Computed values

Formula; Space group; Theory; ε1 at 633 nm; Optical dielectric constant (imaginary part, 633 nm)
BaMg2Ag3; Cmcm; DFT-r2SCAN; -12; 10